Calculated properties

optB88-vdW on rev-vdW-DF2 geometries run on pristine m-HfO2(001), ordered monolayer of the carboxylic acid C13H10O2 (R-COOH → RCOO* + H*, R = biphenyl-4-yl, H* on a surface anion) (remark: this kind of calculation missed its lab check; at one density or more, includes a rearrangement of the surface) finished: packing density with the lowest energy per molecule (out of 2.53 and 3.79) = 2.53 molecules/nm²
r²SCAN run on amorphous 1:3:2 indium-gallium-zinc oxide, O atom (bonded to 2 Ga and 1 Zn at 1.85 to 2.19 Å), quenched, defect-free, sample ID 8 (remark: such values missed their lab check; a learned potential made the glass) finished: quadrupole coupling C_Q of ¹⁷O = -3.30 MHz, field-gradient asymmetry η = 0.88
LC-ωPBE-D3(BJ)/SMD//B3LYP-D4 run on aqueous-phase hydrolysis of the Si-O linkage by water in the Si(OH)F2-OSiH3 cluster representing SiO2, associative reaction in pure water with 6 more waters included explicitly (remark: this method missed its lab check) finished: Gibbs energy of the reactant complex relative to the separated reactants (25 °C) = 18.5 kJ/mol, Gibbs energy of the first transition state relative to the separated reactants (Si-O forms, 25 °C) = 31.1 kJ/mol, Gibbs energy of the first intermediate relative to the separated reactants (adduct, 25 °C) = 20.0 kJ/mol, Gibbs energy of the second transition state relative to the separated reactants (H transfer, 25 °C) = 18.2 kJ/mol, Gibbs energy of the second intermediate relative to the separated reactants (adduct, 25 °C) = 11.5 kJ/mol, Gibbs energy of the third transition state relative to the separated reactants (Si-O breaks and H transfer, 25 °C) = 32.8 kJ/mol
r²SCAN run on amorphous oxide of In and Ga in the atomic ratio 1:1, O atom (bonded to 1 In and 2 Ga at 1.87 to 2.14 Å), quenched, defect-free, sample ID 6 (remark: such values missed their lab check; a learned potential made the glass) finished: quadrupole coupling C_Q of ¹⁷O = 5.93 MHz, field-gradient asymmetry η = 0.17